DFT results

| crystal | space group | functional | mean bond length between the Nb site and its 16 nearest neighbours [angstrom] |
|---|---|---|---|
| Nb-V-W-Mo compound Nb₂V₂WMo | C2/m | DFT (PBE) | 3.068 |